DFT results

We ran DFT-HSE06 on pyroxene-type BiGaO3 and found that its calculated direct band gap is 3.17 eV and its bandgap calculated with spin–orbit coupling (SOC) is 2.91 eV.
When cubic ScPd3(100) on a cubic TiC(100) substrate is calculated with r²SCAN+rVV10, the work of separation W_sep is 2.60 J/m^2, the closest atomic contact across the interface is 2.20 Å and the V_CPD is 0.163 eV.